DFT results

formula, space group, theory, result
cubic CaSn7, No. 225, r2SCAN meta-GGA, absorption of a small sphere in water (400 to 700 nm) 5.4 μm²/μm³; absorption of a small sphere in water (700 to 1350 nm) 1.1 μm²/μm³
ScAl5, Cmmm, r2SCAN meta-GGA, resistivity times mean free path along worst axis 15.0 ×10⁻¹⁶ Ω m²